Calculated properties

Crystal  Case  Theory  Greatest force pulling the Ge back [eV/Å]  Rise of the Ge at the greatest force [Å]  Angle of its flight from the normal (as the Ge comes clear) [degrees]  Kinetic energy of its lateral motion (as the Ge comes clear) [eV]  Kinetic energy of the slab (as the Ge comes clear) [eV]  Largest displacement in the slab (as the Ge comes clear) [Å]
Ge(100)-(2×1) with Cl-saturated dimers (1 Cl on each dimer Ge)  recoil ejection of Ge from the surface, Ge kicked along the outward surface normal with 10.42 eV, bonded by 4 Ge-Ge bonds, 3.28 Å beneath the topmost atom, 1.28 nm² supercell, T = 0 K, single trajectory  r²SCAN molecular dynamics  4.68  0.69  46  0.34  1.40  0.92